Calculated properties

Calculations on a 2D slab of PdSeO3 (P2_1/m) (1 layer) with SevenNet-0 (machine-learned potential) (remark: doubtful: it includes the strain energy of another functional's geometry) yield a cleavage energy E_cl of 0.12 J m-2. With HSEsol, we obtain for the (11-20) surface plane of GaAlNP (P3m1) (8.7 Å film) a CBM depth below vacuum of 3.84 eV. With DFT (PBE), we obtain for the (11-20) surface of rhombohedral Bi (R-3m) (6.9 Å film) a CBM depth below vacuum of 4.26 eV. Calculations on the (010) surface plane of IrPd3 (P2_1/m) (5.8 Å film) with DFT-LDA yield a WF of 5.40 eV. With DFT (PBEsol), we obtain for a neutral Ge vacancy (next to 4 Ge) in SnGe3 (P63mc) (32-atom cell, Sn-rich) an E_f of 1.32 eV. Calculations on the neutral Ge self-interstitial in SnSi4C3Ge2 (Cm) (30-atom cell) with rSCAN yield a DOS near E_F (about ±0.4 eV) of 0.168 states/eV per atom. Calculations on calcite-type InBO3 with LAK yield a ΔH_f of -2.41 eV/atom. Calculations on the (111) surface plane of L12 Cu3Au (Pm-3m) (8.6 Å film) with r2SCAN meta-GGA (remark: doubtful: the k-mesh, or the interpolation on it, may be too coarse) yield a WF of 4.90 eV. With MACE-MPA-0+D3(BJ) (machine-learned potential), we obtain for Si3GeC2O4 (C2) a volume per atom of 12.2 Å3/atom. Calculations on the (100) surface plane of Sr2MgB2S6 (C2/m) (4.8 Å film) with PET-OMAD-S+D3(BJ) (machine-learned potential) yield a surface energy per unit area of 0.77 J m-2. Calculations on the neutral Ti self-interstitial in TaTiSe4 (P-6m2) (24-atom cell, from the pure elements) with PET-OMat-S (machine-learned potential) (remark: doubtful: it includes the strain energy of another functional's geometry) yield an E_f of -2.18 eV. With DFT-LDA, we obtain for LiBaH3 (Pm-3m) a volume per atom of 11.8 Å3/atom. Calculations on the (10-10) surface plane of Na2LiSn (P6_3/mmc) (13.0 Å film) with DFT-LDA yield a WF of 3.15 eV. With PET-MAD-S 1.6 (machine-learned potential), we obtain for the (010) surface plane of Zr4CN (Cmmm) (11.5 Å film) a surface energy per unit area of 2.14 J m-2. With DFT (PBEsol), we obtain for N substituting for O (site 3 of 6) in Ta3NbO10 (Amm2) (1 in 20) an energy of substitution of 5.11 eV. With WC, we obtain for the (001) surface plane of fcc Ti (10.3 Å film) a DOS near E_F (about ±0.2 eV) of 1.982 states/eV per atom. Calculations on AgBiBa6N2 (P-6m2) with WC yield a volume per atom of 32.3 Å3/atom. Calculations on neutral interstitial Li in Sn6GeSi5 (P1) (24-atom cell, from the pure elements) with revTPSS (remark: doubtful: it includes the strain energy of another functional's geometry) yield an E_f of -0.35 eV. With DFT (PBE), we obtain for Zn4Te3S (P-43m) a calculated energy gap of 0.95 eV. With DFT (PBEsol), we obtain for SnSiO4 (P-42_1m) a calculated lowest direct bandgap of 1.705 eV. Calculations on the (100) surface plane of Ga3SbS4 (I4/mmm) (13.5 Å film) with DFT-LDA (remark: doubtful: it includes the strain energy of another functional's geometry) yield a surface energy per unit area of 0.32 J m-2. Calculations on a Re dopant on a W site in WSBr (F-43m) (1 in 8) with DFT (PBE) (remark: doubtful) yield a net μ_spin per cell of 0.444 Bohr magnetons and a largest single-site spin moment (m_max) of 0.169 Bohr magnetons. With DFT-LDA, we obtain for a sheet of SnPtS4 (P2/m) (1 layer) a calculated lowest direct bandgap of 1.646 eV. Calculations on Hg substituting for Ag in delafossite AgCrO2 (R-3m) (1 in 7) with DFT (PBE) (remark: not the ground state) yield a calculated energy separation between the highest filled and lowest empty states of 0.050 eV.